tetragonal BeIrFe2 (space group P42/mmc); r2SCAN; volume 12 Å³ per atom
orthorhombic ZnBaSbTe4 (space group Pnnm); r2SCAN+rVV10; volume 37 Å³ per atom